DFT results

| Compound | Case | Method | Remark | Emission width at 0 K (hole capture at charge -2) [eV] |
|---|---|---|---|---|
| ferroelectric orthorhombic hafnium dioxide | Ti_Hf, net spin moment: 1 μB for charge -1, 2 μB for charge -2 | HSE06 | such values missed their lab check | 0.57 |